Simulation summary

When a free-standing (101) slab of tetragonal (P42/nmc) Hf0.5Zr0.5O2 with 6 cation layers (indexed with a 3.6 × 3.6 × 5.2 Å unit cell, Hf and Zr alternating plane by plane, unpassivated faces, 2 Ga at Hf sites plus 1 vacant O site per 45 Å² cell, dopants in the next-to-outermost cation layer) is calculated with LDA on r²SCAN+rVV10 geometries (remark: not checked against measurements; the doped film is only metastable), the Ga incorporation energy per Ga (β-Ga2O3 in, monoclinic HfO2 out) is 0.565 eV per Ga and the change in vacuum-level discontinuity on dopant incorporation (surface near the dopants minus remote surface) is -0.75 eV.
We ran PBEsol ΔSCF on r²SCAN+rVV10 geometries on a Ni atom (bonded to 4 C, and to 3 Ru of the surface) of intact adsorbed NiCp2 on pristine Ru(0001) (surface coverage 0.99 nm⁻²) (remark: its lab check passed, but had no case like this; partly dissociated, with a bond stretched by over 18%; its calibration, in a metal, may not carry over; less sure for a transition metal in a compound) and found that its Ni 2p3/2 core-level binding energy relative to EF (calibrated against one experimental peak) is 852.57 eV.